r2SCAN+rVV10 run on Ba2AgBi in Fm-3m, at 300 K finished: median mean free path of heat-carrying phonons = 5.8 nm, median group velocity vg of the heat carriers = 1.1 km s⁻¹, median relaxation time of heat-carrying phonons = 5.4 ps